DFT results

Cd2SbBF4 [P212121] by r2SCAN+rVV10 with independent particles and HSE06's gap, at 589 nm => birefringence Δn at 589 nm for a photon energy below the direct gap 0.298, refractive index at 589 nm (for photon energies below the direct gap) 2.31